[r2SCAN + SOC] BaRe2O8·H2O [P-1]: spin-splitting energy ΔE (VB) = 0.00 meV, valence-band spin-splitting coefficient α = 0.00 eV Å, energy separation of the spin-split conduction bands = 0.00 meV, k-linear conduction-band spin-splitting coefficient = 0.00 eV Å
[r2SCAN + SOC] CaMg3O12Si4 [C2]: spin-splitting energy ΔE (VB) = 2 meV, energy separation of the spin-split conduction bands = 0.00 meV